First-principles data

DFT-r2SCAN gives SrPtSn2Ge (I4mm) a Ge-site Vzz of -9.72 ×10²¹ V/m², an asymmetry parameter η of the Ge EFG tensor of 0.00, a magnitude of CQ(Ge) of 46.1 MHz and a highest NQR transition frequency for Ge of 7.68 MHz.
DFT-r2SCAN gives Y3Ni2Sn4 (C2/m) a Ni-site Vzz of 1.92 ×10²¹ V/m², an asymmetry parameter η of the Ni EFG tensor of 0.69, a magnitude of CQ(Ni) of 7.51 MHz and a highest NQR transition frequency for Ni of 4.05 MHz.
r²SCAN+U predicts that PdCrTaO6 (P4_2nm) has a Cr-site Vzz of -1.30 ×10²¹ V/m², an asymmetry parameter η of the Cr EFG tensor of 0.94, a magnitude of CQ(Cr) of 4.70 MHz, a highest NQR transition frequency for Cr of 2.67 MHz, a Ta-site Vzz of -14.6 ×10²¹ V/m² and an asymmetry parameter η of the Ta EFG tensor of 0.60.
DFT-r2SCAN gives CuIn2 (C2/c) a Cu-site Vzz of -1.89 ×10²¹ V/m², an asymmetry parameter η of the Cu EFG tensor of 0.00, a magnitude of CQ(Cu) of 10.0 MHz, a highest NQR transition frequency for Cu of 5.02 MHz, an In-site Vzz of -5.16 ×10²¹ V/m² and an asymmetry parameter η of the In EFG tensor of 0.21.
DFT-r2SCAN gives Ac3RuO6(BO3) (P6_3) a B-site Vzz of 2.64 ×10²¹ V/m², an asymmetry parameter η of the B EFG tensor of 0.02, a magnitude of CQ(B) of 2.60 MHz and a highest NQR transition frequency for B of 1.30 MHz.
DFT-r2SCAN predicts that TaFeGa (Imma) has a Ga-site Vzz of 6.09 ×10²¹ V/m², an asymmetry parameter η of the Ga EFG tensor of 0.47, a magnitude of CQ(Ga) of 25.2 MHz and a highest NQR transition frequency for Ga of 13.0 MHz.
DFT-r2SCAN predicts that Cs2H3AsSeO8 (P-1) has an As-site Vzz of -11.1 ×10²¹ V/m², an asymmetry parameter η of the As EFG tensor of 0.34, a magnitude of CQ(As) of 83.2 MHz, a highest NQR transition frequency for As of 42.4 MHz, a Se-site Vzz of 5.96 ×10²¹ V/m² and an asymmetry parameter η of the Se EFG tensor of 0.38.
r²SCAN+rVV10 gives C26H28Cl2N4O2RuS2 (C2) a Cl-site Vzz of 33.9 ×10²¹ V/m², an asymmetry parameter η of the Cl EFG tensor of 0.10, a magnitude of CQ(Cl) of 67.0 MHz and a highest NQR transition frequency for Cl of 33.6 MHz.
r²SCAN+rVV10 gives Rb2BaSnSb2 (Pmc2_1) a Ba-site Vzz of 12.6 ×10²¹ V/m², an asymmetry parameter η of the Ba EFG tensor of 0.26, a magnitude of CQ(Ba) of 72.1 MHz, a highest NQR transition frequency for Ba of 36.4 MHz, a Sn-site Vzz of -14.4 ×10²¹ V/m² and an asymmetry parameter η of the Sn EFG tensor of 0.26.
r²SCAN+rVV10 gives Pb5SnSe6 (C2/m) a Sn-site Vzz of 0.163 ×10²¹ V/m² and an asymmetry parameter η of the Sn EFG tensor of 0.11.
r²SCAN+rVV10 predicts that P2TeS6 (R3) has a Te-site Vzz of 3.22 ×10²¹ V/m² and an asymmetry parameter η of the Te EFG tensor of 0.00.
DFT-r2SCAN gives GaTa2V2Se8 (Imm2) a Ga-site Vzz of -1.55 ×10²¹ V/m², an asymmetry parameter η of the Ga EFG tensor of 0.75, a magnitude of CQ(Ga) of 6.39 MHz, a highest NQR transition frequency for Ga of 3.48 MHz, a Ta-site Vzz of 5.66 ×10²¹ V/m² and an asymmetry parameter η of the Ta EFG tensor of 0.77.
r²SCAN+rVV10 predicts that C10H10Cl2N2O8 (P2_1/c) has a N-site Vzz of 1.67 ×10²¹ V/m², an asymmetry parameter η of the N EFG tensor of 0.22, a magnitude of CQ(N) of 0.826 MHz, a highest NQR transition frequency for N of 0.664 MHz, a Cl-site Vzz of 0.21 ×10²¹ V/m² and an asymmetry parameter η of the Cl EFG tensor of 0.86.
DFT-r2SCAN gives MgNiCu4Zn2 (P4/mmm) a Mg-site Vzz of 0.21 ×10²¹ V/m², an asymmetry parameter η of the Mg EFG tensor of 0.00, a magnitude of CQ(Mg) of 1.01 MHz, a highest NQR transition frequency for Mg of 0.302 MHz, a Ni-site Vzz of -1.60 ×10²¹ V/m² and an asymmetry parameter η of the Ni EFG tensor of 0.00.
DFT-r2SCAN predicts that ScTiAu4Ga2 (P4/mmm) has a Sc-site Vzz of -0.05 ×10²¹ V/m², an asymmetry parameter η of the Sc EFG tensor of 0.00, a magnitude of CQ(Sc) of 0.245 MHz, a highest NQR transition frequency for Sc of 0.052 MHz, a Ti-site Vzz of 0.11 ×10²¹ V/m² and an asymmetry parameter η of the Ti EFG tensor of 0.00.
DFT-r2SCAN gives Hf5Te4 (I4/m) a Te-site Vzz of 7.86 ×10²¹ V/m² and an asymmetry parameter η of the Te EFG tensor of 0.27.